Compound, Symmetry, Case, Theory, Remark, Closest Br···Br contact [Å], Smallest separation between any bromine atom and its nearest aluminum neighbour [Å], Closest Al···Al contact [Å]
Al, Fm-3m, "randomly placed Br atoms on Al sites, 5.8 per 100 lattice sites", DFT (PBEsol), "the lattice partly rebuilt itself on relaxing; a cell changed shape, which a film might not allow", 3.05, 2.44, 2.60